DFT results

[DFT (r2SCAN)] ordered Cs0.5Rb0.5CO (space group Cmcm) (remark: doubtful: the cell and its end members may not have kept one structure): mixing energy relative to CsCO and RbCO in the I4/mmm structure = 8.396 meV atom⁻¹